{"formula": "Cu15Al4", "sg": "P4/mmm", "case": "Zn substituting for Al (site 2 of 2), 25% Zn", "xc": "PBE+D3(BJ)", "electronic density of states near the Fermi level (within about 0.4 eV) [states/eV per atom]": 0.299}
{"formula": "Si2GeC", "sg": "P-4m2", "xc": "LDA", "electronic density of states near the Fermi level (within about 0.4 eV) [states/eV per atom]": 0.164}
{"formula": "InNa3O2", "sg": "Pmmm", "case": "neutral In vacancy, supercell size: 24 atoms", "xc": "PBE", "electronic density of states near the Fermi level (within about 0.4 eV) [states/eV per atom]": 0.231}
{"formula": "CSi2", "sg": "C2/m", "case": "As substituting for Si (next to 1 C), 4.17% As", "xc": "GFN1-xTB (tight binding)", "electronic density of states near the Fermi level (within about 0.4 eV) [states/eV per atom]": 0.110}
{"formula": "Hf6NiSb2", "sg": "P-62m", "case": "Bi replacing Sb, Bi doping level: 16.7%", "xc": "r2SCAN", "electronic density of states near the Fermi level (within about 0.4 eV) [states/eV per atom]": 0.562}
{"formula": "WTi3C4", "sg": "C2/m", "xc": "PBEsol", "electronic density of states near the Fermi level (within about 0.4 eV) [states/eV per atom]": 0.277}
{"formula": "cubic Laves phase CaNi2", "case": "Hf replacing Ca, 1 out of 8", "xc": "PBE", "electronic density of states near the Fermi level (within about 0.4 eV) [states/eV per atom]": 0.781}
{"formula": "ScNi2", "sg": "Fd-3m", "case": "Ag substituting for Ni, 1 in 16", "xc": "r2SCAN", "electronic density of states near the Fermi level (within about 0.4 eV) [states/eV per atom]": 0.746}
{"formula": "W3MoS4Te4", "sg": "Pm", "case": "neutral S vacancy (site 4 of 4), 24-atom cell", "xc": "r2SCAN+D3(BJ)", "electronic density of states near the Fermi level (within about 0.4 eV) [states/eV per atom]": 0.302}
{"formula": "TiMoC", "sg": "P3m1", "xc": "PBEsol", "electronic density of states near the Fermi level (within about 0.4 eV) [states/eV per atom]": 0.613}
{"formula": "NbSi3C4", "sg": "P3m1", "case": "P substituting for C (site 2 of 4), 1 in 16", "xc": "LAK", "electronic density of states near the Fermi level (within about 0.4 eV) [states/eV per atom]": 0.243}
{"formula": "PdZnAl4", "sg": "R-3m", "case": "Ga substituting for Zn, 1 in 4", "xc": "LDA", "electronic density of states near the Fermi level (within about 0.4 eV) [states/eV per atom]": 0.308}
{"formula": "BaCaAl8", "sg": "Cmmm", "case": "Cs replacing Ba, 1 out of 4", "xc": "PBE", "electronic density of states near the Fermi level (within about 0.4 eV) [states/eV per atom]": 0.287}
{"formula": "CuZnO2", "sg": "P3m1", "xc": "r2SCAN+D3(BJ)", "electronic density of states near the Fermi level (within about 0.4 eV) [states/eV per atom]": 0.681}
{"formula": "RuCuAl4", "sg": "R-3m", "case": "neutral Ru vacancy, supercell size: 24 atoms", "xc": "rev-vdW-DF2", "electronic density of states near the Fermi level (within about 0.4 eV) [states/eV per atom]": 0.381}
{"formula": "Pt3Se4Te2", "sg": "P3m1", "xc": "PBE+D3(BJ)", "electronic density of states near the Fermi level (within about 0.4 eV) [states/eV per atom]": 0.317}
{"formula": "Fe4CoNi3", "sg": "Cmmm", "case": "neutral Ni vacancy (next to 2 Co, 8 Fe and 2 Ni), 32-atom cell", "xc": "r2SCAN", "electronic density of states near the Fermi level (within about 0.4 eV) [states/eV per atom]": 0.756, "spin polarization near EF [%]": -64.26, "net spin magnetic moment per cell [Bohr magnetons]": 60.17, "maximum local spin moment [Bohr magnetons]": 2.985}
{"formula": "InLiO", "sg": "Cmmm", "case": "neutral Li vacancy, (110) biaxial strain ε = -0.8% (indexed on the ordered crystal's axes), 24 atoms per cell", "xc": "LDA", "electronic density of states near the Fermi level (within about 0.4 eV) [states/eV per atom]": 0.194}
{"formula": "Sr4Hf3NbO12", "sg": "P-1", "xc": "PBEsol", "remark": "doubtful", "electronic density of states near the Fermi level (within about 0.4 eV) [states/eV per atom]": 0.178}
{"formula": "CuCrSe2", "sg": "R3m", "case": "neutral Se vacancy (6-fold site), supercell size: 28 atoms", "xc": "PBE", "electronic density of states near the Fermi level (within about 0.4 eV) [states/eV per atom]": 0.165, "spin polarization near EF [%]": 88.75, "net spin magnetic moment per cell [Bohr magnetons]": 21, "maximum local spin moment [Bohr magnetons]": 3.182}
{"formula": "TiAl2", "sg": "Cmmm", "case": "Nb replacing Ti, 1 out of 12", "xc": "r2SCAN+SOC", "electronic density of states near the Fermi level (within about 0.4 eV) [states/eV per atom]": 0.423}
{"formula": "IrRuSe4", "sg": "P2_1/c", "xc": "LDA", "remark": "doubtful", "electronic density of states near the Fermi level (within about 0.4 eV) [states/eV per atom]": 0.475}
{"formula": "FeCoB", "sg": "Pbcm", "xc": "PBE", "electronic density of states near the Fermi level (within about 0.4 eV) [states/eV per atom]": 0.848, "spin polarization near EF [%]": -36.89, "maximum local spin moment [Bohr magnetons]": 2.042}
{"formula": "TiWN", "sg": "P3m1", "case": "Mo replacing W, 1 out of 9", "xc": "vdW-DF-cx", "electronic density of states near the Fermi level (within about 0.4 eV) [states/eV per atom]": 0.425}
{"formula": "Sn2SiGe3", "sg": "P3m1", "case": "neutral Ge vacancy (next to 1 Ge and 3 Si), supercell size: 24 atoms", "xc": "r2SCAN", "electronic density of states near the Fermi level (within about 0.4 eV) [states/eV per atom]": 0.236}
{"formula": "InAl2BSb4", "sg": "R3m", "xc": "PBEsol", "remark": "doubtful", "electronic density of states near the Fermi level (within about 0.4 eV) [states/eV per atom]": 0.089}
{"formula": "Sr2GaAl2Ge", "sg": "Pmm2", "case": "neutral Al vacancy (next to 2 Ga and 1 Ge), supercell size: 24 atoms", "xc": "PBEsol", "electronic density of states near the Fermi level (within about 0.4 eV) [states/eV per atom]": 0.491}
{"formula": "Ir2Zn11", "sg": "I-43m", "case": "neutral Zn-on-Ir antisite defect, supercell size: 26 atoms", "xc": "PBEsol", "remark": "doubtful", "electronic density of states near the Fermi level (within about 0.4 eV) [states/eV per atom]": 0.161}
{"formula": "R8 Ge", "sg": "R-3", "case": "substitutional Sn (site 1 of 2), Sn doping level: 12.5%", "xc": "GFN1-xTB (tight binding)", "remark": "doubtful: the cells may differ in a second way, such as a distortion that only some of them made, so their differences needn't come from the stated change", "electronic density of states near the Fermi level (within about 0.4 eV) [states/eV per atom]": 0.312}
{"formula": "hexagonal NiSe", "case": "neutral Ni-on-Se antisite defect, supercell size: 32 atoms", "xc": "LDA", "electronic density of states near the Fermi level (within about 0.4 eV) [states/eV per atom]": 0.814}
{"formula": "TaMoS3Se", "sg": "P3m1", "case": "neutral Mo vacancy, supercell size: 24 atoms", "xc": "PBEsol", "electronic density of states near the Fermi level (within about 0.4 eV) [states/eV per atom]": 0.626}
{"formula": "ZrPtS2Se2", "sg": "P3m1", "case": "Br replacing S (next to 3 Zr), 1 out of 8", "xc": "r2SCAN+rVV10", "electronic density of states near the Fermi level (within about 0.4 eV) [states/eV per atom]": 0.203}